formula & space group & case & functional & remark & result \\
\hline
amorphous InGaZnO$_4$ with 6.9 OH/nm² & - & band of the Ga-O stretch of OH bonded to Ga (mixed with the bend of OH bonded to two Zn; the lower in wavenumber of 2 such; 2 modes per cell) at the reacting site before the step O-H* + WF6 → O-WF5* + HF, 1.2 nm² cell & rev-vdW-DF2 & such values missed their lab check in r2SCAN+rVV10; one small patch, and a learned potential made the glass & harmonic wavenumber (intensity-weighted mean) 630 cm-1 \\
hydroxylated wurtzite ZnO(10-10), with 3.0 terminal OH, 3.0 bridging OH and 3.0 H2O per nm² & - & etch step *Zn + *OH + HF(g) + H2O(g) → *Zn-F + H2O(g) + H2O(g) (HF turning OH into H2O, with H2O as the proton's relay), 1.34 nm² cell & HSE06-D3(BJ)//r2SCAN+rVV10 & not checked against measurements & co-adsorption energy of both molecules before reaction (negative if bound) -1.30 eV; reaction energy (from the separated reactants to the separated products) -0.31 eV; reaction energy (from the separated reactants to the adsorbed products, before desorption) -1.24 eV; desorption energy of both gaseous products 0.93 eV \\
reaction Co(acac)2* → Co(acac)* + acac* on Si-terminated CoSi2(111) precovered with 2.7 N(CH3)2 per nm² & - & 1.49 nm² cell, acac: acetylacetonate & harmonic transition-state theory on RPBE//rev-vdW-DF2 & may be too fast, as any rise to the separated fragments isn't counted & log10 of the reaction probability per collision from the gas (300 °C, if the layer doesn't block it) -17.0 \\
wurtzite GaN & P63mc & Fe on Ga's site next to interstitial Be, charge +1, spin 2, about Cs symmetry, nucleus: Ga with 4 N at 1.88 to 2.02 Å and 1 Be at 2.27 Å, 3.6 Å from the atom with the most spin, mean of 2 alike & DD-PBE0 on HSE06 geometries & the isotropic part lacks core polarization & isotropic ⁶⁹Ga hyperfine coupling a 7.46 MHz; axial ⁶⁹Ga hyperfine coupling b (A∥ = a + 2b) 0.69 MHz \\
Ni(CO)$_4$* → Ni(CO)$_3$* + CO* on CO-precovered (4.3 nm⁻²) Al/Ni-terminated NiAl(110) & - & 0.94 nm² cell & optB88-vdW//rev-vdW-DF2 & the same calculation in rev-vdW-DF2 missed its lab check on clean surfaces' barriers; any barrier to entering the layer is left out & energy of the transition state relative to the gas-phase reactant -1.38 eV \\
HF$_2$⁻-mediated Ta–O bond scission in the Ta$_2$O$_5$ model cluster TaO(OH)$_2$-OTaO(OH)$_2$ in water & - & no further explicit waters, etchant at 1 mol/L, a path on which the metal first binds the new group & PBE0-D3(BJ)/SMD//B3LYP-D4 & this method missed its lab check; no saddle was found, so a constrained structure stands in for it; includes the metal's uptake of water; the metal may hold too few waters; with so few waters the separated reactants lie too high, so the etchant seems too reactive; forms with a further bridge, which can be much lower, were left out & Gibbs energy of the third transition state relative to the separated reactants (Ta-O breaks, 25 °C) -51.8 kJ/mol \\
ruthenium oxide (RuO$_2$) & P4$_2$/mnm, tetragonal & chlorine interstitial defect, Cl takes a site of O and pushes that atom out, under 1 bar each of HCl and H2, if no compound forms & r2SCAN+rVV10 on rescaled r2SCAN geometries & not checked against measurements; run without spin, though r2SCAN would give the crystal moments & log10 of the solubility in Cl atoms per host atom (100 °C) -86.1; log10 of the solubility in Cl atoms per host atom (400 °C) -50.0; log10 of the solubility in Cl atoms per host atom (800 °C) -33.2 \\
4H-SiC & - & fluorine–scandium defect pair ($\mathrm{F_{C}}$–$\mathrm{Sc_{Si}}$), in its lowest form at each charge & r2SCAN & not checked against measurements & lowest principal value of the elastic dipole (positive if it expands the crystal) (charge +1, Fermi level at the valence band top) 10.3 eV; middle principal value of the elastic dipole (positive if it expands the crystal) (charge +1, Fermi level at the valence band top) 15.3 eV; highest principal value of the elastic dipole (positive if it expands the crystal) (charge +1, Fermi level at the valence band top) 22.8 eV \\
w-AlN & - & beryllium–titanium defect pair ($\mathrm{Be_{Al}}$–$\mathrm{Ti_{Al}}$), charge +1, spin 1/2, about Cs symmetry, nucleus: Ti with 4 N at 1.91 Å, part of the defect, 5.0 Å from the atom with the most spin & DD-PBE0 on HSE06 geometries & transition-metal guests' couplings missed their lab check & isotropic ⁴⁷Ti hyperfine coupling a -1.92 MHz; axial ⁴⁷Ti hyperfine coupling b (A∥ = a + 2b) -0.15 MHz \\
baddeleyite-type HfO$_2$ & - & calcium–tin defect pair ($\mathrm{Ca_{Hf}}$–$\mathrm{Sn_{Hf}}$), charge -2 & r2SCAN & such values missed their lab check & initial-state O 1s binding-energy shift from the perfect crystal (one atom 0.8 Å from the defect's centre) -0.85 eV; initial-state O 1s binding-energy shift from the perfect crystal (one atom 2.3 Å from the defect's centre) -0.28 eV; initial-state O 1s binding-energy shift from the perfect crystal (one atom 2.4 Å from the defect's centre) -0.20 eV; initial-state O 1s binding-energy shift from the perfect crystal (one atom 2.5 Å from the defect's centre) -0.80 eV; initial-state O 1s binding-energy shift from the perfect crystal (one atom 3.1 Å from the defect's centre, the 3rd highest in value of 3 sorts there) -1.05 eV; initial-state O 1s binding-energy shift from the perfect crystal (one atom 3.1 Å from the defect's centre, the 2nd highest in value of 3 sorts there) -0.90 eV \\
Nb$_7$B$_4$C$_4$ & Immm, orthorhombic & r2SCAN structure, axes a < b < c & PBEsol & - & mean Fermi velocity 5.62 ×10⁵ m/s \\
(CH3)2NNH2* → N(CH3)2* + NH2* on Ir(111) precovered with 7.8 Cl atoms/nm² & - & slab cell with a surface area of 1.03 nm² & harmonic transition-state theory on rev-vdW-DF2 & this method missed its lab check on clean surfaces' barriers; the barrier may be too high, as the path starts above the reactants' lowest state; the saddle has no imaginary mode on a rigid slab; the layer rearranges into a higher form than its reference, and a lower one may exist; the search may have missed a lower arrangement of the layer; may be too fast, as any rise to the separated fragments isn't counted & log10 of the forward rate constant in s⁻¹ (200 °C) -2.1; log10 of the forward rate constant in s⁻¹ (300 °C) 0.7; log10 of the forward rate constant in s⁻¹ (400 °C) 2.6 \\
alpha-quartz SiO$_2$ & - & carbon–hafnium defect pair ($\mathrm{C_{Si}}$–$\mathrm{Hf_{Si}}$), in its lowest form at each charge & HSE06 & the supercell may bias an open shell's anisotropy; not checked against measurements & change in formation energy at a hydrostatic volume change of -1.5% (charge +1, Fermi level at the valence band top) 47 meV; change in formation energy at a hydrostatic volume change of +1.5% (charge +1, Fermi level at the valence band top) -42 meV; change in formation energy at -2% biaxial strain in the (001) plane (charge +1, Fermi level at the valence band top) 152 meV; change in formation energy at +2% biaxial strain in the (001) plane (charge +1, Fermi level at the valence band top) -176 meV; change in formation energy at -1% strain under uniaxial stress along [100] in the most favourable orientation (charge +1, Fermi level at the valence band top) 24 meV; change in formation energy at +1% strain under uniaxial stress along [100] in the most favourable orientation (charge +1, Fermi level at the valence band top) -36 meV \\
reaction Sc(N(CH3)2)3(g) + SiH3CH3(g) → ScSi(s) + 3 CH3NCH2(g) + 5/2 H2(g) + CH4(g) & - & - & ωB97M-V with measured sublimation enthalpies and rev-vdW-DF2's formation energy of the solid & this method missed its lab check & reaction enthalpy at 298 K 1.89 eV \\
clean InP(110) surface & - & Si atom (bonded to 3 C and Cl) of intact adsorbed SiMe3Cl, coverage 0.68 per nm² & PBEsol ΔSCF on r2SCAN+rVV10 geometries & not checked against measurements & core-level Si 2p3/2 binding-energy shift (relative to Si bonded to 3 C and Cl in gaseous SiMe3Cl) -0.36 eV \\
ordered Hf$_{0.5}$Zr$_{0.5}$O$_2$ & Cmmm, orthorhombic & scandium substituting for zirconium & r2SCAN with HSE06 band edges & this method missed its lab check & highest stable charge 1 e; lowest stable charge -1 e \\